## orthorhombic PbHfS<sub>3</sub> in Pnma
PET-OMat-S (machine-learned potential) results
formation energy: -1.17 eV atom⁻¹

## tetragonal Ag<sub>3</sub>Cl<sub>2</sub>Br in I4/mmm
DFT-r2SCAN results
remark: doubtful: it includes the strain energy of another functional's geometry
formation energy: -0.59 eV atom⁻¹

## Cu2CdZnO4 in P4/mmm
DFT-PBE results
formation energy: -0.68 eV atom⁻¹

## tetragonal Ba<sub>2</sub>SrMn<sub>2</sub>O<sub>6</sub> in I4/mmm
PBE+U results
formation energy: -2.62 eV atom⁻¹

## monoclinic SbTaCl<sub>8</sub> in P2/m
DFT-r2SCAN results
remark: doubtful: it includes the strain energy of another functional's geometry
formation energy: -1.23 eV atom⁻¹

## hexagonal Li<sub>2</sub>AgTaO<sub>4</sub> in P-6m2
DFT-PBEsol results
formation energy: -1.66 eV atom⁻¹

## trigonal Co<sub>6</sub>Pd in P-3m1
DFT-PBEsol results
formation energy: 0.06 eV atom⁻¹

## rhombohedral IrCu<sub>2</sub>Al in R3m
DFT-PBEsol results
formation energy: -0.23 eV atom⁻¹

## NiSi2 in I4/mmm
DFT-PBEsol results
formation energy: -0.07 eV atom⁻¹
experiment: NiSi2 (Fm-3m): formation enthalpy = -85.8 kJ/mol, or -0.296 eV/atom

## rhombohedral RuCo<sub>2</sub>NiSi<sub>8</sub> in R3m
DFT-PBE results
formation energy: -0.39 eV atom⁻¹

## monoclinic ordered GeSe<sub>0.5</sub>Te<sub>0.5</sub> in Cm, ordering with Cm symmetry, 39% of pairs unlike
DFT-PBEsol results
formation energy: -0.17 eV atom⁻¹

## orthorhombic SbNbO<sub>4</sub> in Cmmm
DFT (LDA) results
formation energy: -2.23 eV atom⁻¹

## hexagonal ReSnSe<sub>4</sub> in P-6m2
DFT (LDA) results
formation energy: -0.02 eV atom⁻¹

## BaReO3 in P63/mmc
rSCAN results
remark: doubtful: it includes the strain energy of another functional's geometry
formation energy: -2.08 eV atom⁻¹

## orthorhombic ordered InAs<sub>0.25</sub>Sb<sub>0.75</sub> in Amm2
SCAN results
formation energy: -0.20 eV atom⁻¹

## tetragonal OsFe<sub>2</sub>Pt in P4/mmm
DFT-PBEsol results
formation energy: 0.05 eV atom⁻¹

## As2Sb2Se3Te3 in C2/m
DFT (LDA) results
formation energy: -0.06 eV atom⁻¹

## orthorhombic Ba<sub>2</sub>BiTaO<sub>6</sub> in Pmm2
DFT-PBEsol results
formation energy: -2.53 eV atom⁻¹

## hexagonal Mg<sub>5</sub>Co<sub>9</sub>Sb<sub>7</sub> in P-6
PET-OMat-S (machine-learned potential) results
formation energy: -0.04 eV atom⁻¹

## cubic SrPdCdCu in F-43m
SevenNet-0 (machine-learned potential) results
formation energy: -0.24 eV atom⁻¹

## SrAl2TiO6 in I-42m
DFT-r2SCAN results
formation energy: -3.08 eV atom⁻¹

## MoNb2N3 in C2/m
DFT-r2SCAN results
formation energy: -0.89 eV atom⁻¹

## orthorhombic BaSrZr<sub>2</sub>O<sub>6</sub> in Cmmm
DFT-r2SCAN results
formation energy: -3.63 eV atom⁻¹

## rhombohedral In<sub>4</sub>AlP<sub>2</sub>Sb<sub>3</sub> in R3m
DFT-PBE results
remark: doubtful: it includes the strain energy of another functional's geometry
formation energy: -0.10 eV atom⁻¹

## tetragonal La<sub>2</sub>ScGaO<sub>6</sub> in P4/mmm
DFT-PBE results
remark: doubtful: it includes the strain energy of another functional's geometry
formation energy: -3.04 eV atom⁻¹

## SrZrPt4 in F-43m
PET-OMat-S (machine-learned potential) results
formation energy: -0.71 eV atom⁻¹

## cubic LaFeAl<sub>2</sub>O<sub>6</sub> in Fm-3m
RPBE results
remark: not the ground state
formation energy: -2.15 eV atom⁻¹

## tetragonal CsPbF<sub>3</sub> in I4/mcm
DFT-PBE results
formation energy: -2.53 eV atom⁻¹

## ilmenite-type ZnSnO<sub>3</sub>
DFT-PBE results
formation energy: -1.38 eV atom⁻¹

## trigonal CdZn<sub>5</sub>STe<sub>5</sub> in P3m1
DFT-r2SCAN results
formation energy: -0.57 eV atom⁻¹

## tetragonal TiWO<sub>5</sub> in I4mm
DFT-PBE results
formation energy: -2.41 eV atom⁻¹

## orthorhombic NaLiTa<sub>2</sub>O<sub>6</sub> in Cmmm
DFT-PBE results
formation energy: -2.63 eV atom⁻¹